Compound & Space group & System & Theory & Result & expt. \\
\hline
lanthanum chromium rhenium oxide (La$_{3}$CrReO$_{9}$) & P$\bar{1}$ & - & r²SCAN & maximum atom-resolved spin moment 2.640 μB & - \\
rubidium iron fluoride (RbFeF$_{6}$) & R$\bar{3}$m & up-up-down spin configuration & LDA+U & maximum atom-resolved spin moment 2.496 μB; energy relative to the FM-initialized state -0.914 meV per Fe atom & - \\
SnTaVS6 & P312 & - & HSE12s & maximum atom-resolved spin moment 1.815 μB & - \\
cadmium manganese sulfide (CdMnS$_{2}$) & Cm & (100) plane strained biaxially by -1% & SCAN & maximum atom-resolved spin moment 4.286 μB & - \\
cubic perovskite potassium trifluoronickelate & - & (001) plane strained biaxially by -0.75% & WC & maximum atom-resolved spin moment 1.542 μB & unstrained KNiF3 (perovskite, Pm-3m): ordered moment = 1.9 μB (for Ni, neutron diffraction) \\
NiF3 & R-3 & - & HSE & maximum atom-resolved spin moment 1.532 μB & - \\
Na$_{2}$MnSiSe$_{4}$ & P$\bar{4}$ & (100) plane strained biaxially by +1% & optB88-vdW & maximum atom-resolved spin moment 4.427 μB & - \\
Pr2Zr2O5S2 & I4/mmm & at 7.5 GPa & HSE & maximum atom-resolved spin moment 1.900 μB & - \\